## BiInPt2Hf2 (space group I-42d)
r²SCAN results
hafnium phonon band centre: 124 cm-1
platinum phonon band centre: 121 cm-1
indium phonon band centre: 144 cm-1
bismuth phonon band centre: 113 cm-1

## BaAu2S4O16 (space group C2/m)
r²SCAN results
Δa/a (%) per 1% ΔV/V: 0.63
per cent change in b-axis length for a unit-cell volume change of 1 per cent: 0.06
percentage lattice strain Δc/c at 1% volume dilatation: 0.58

## hexagonal promethium(III) oxide
r²SCAN results
high-frequency dielectric constant ε_∞: 4.36
lattice contribution to the static dielectric constant: 15.7
real part of the refractive index: 2.09
birefringence: 0.037
normal-incidence reflectance below the band gap: 0.124
electronic polarizability: 9.49 Å³ per formula unit

## HoKS2 (space group R-3m), mobile electrons
HSE06 results
600 K Seebeck coefficient when doped to 1e+18 carriers per cubic centimeter: -622 μV/K
600 K Seebeck coefficient when doped to 1e+19 carriers per cubic centimeter: -424 μV/K
600 K Seebeck coefficient when doped to 1e+20 carriers per cubic centimeter: -232 μV/K
600 K Seebeck coefficient when doped to 1e+21 carriers per cubic centimeter: -81 μV/K